First-principles data

[DFT (PBE)] TiTa2V6 (I41/amd): modulus of elasticity in shear = 25 GPa, modulus of elasticity = 72 GPa
[r2SCAN meta-GGA] Tl2TiO3 (Pnma): cell volume per atom = 19.3 Å^3/atom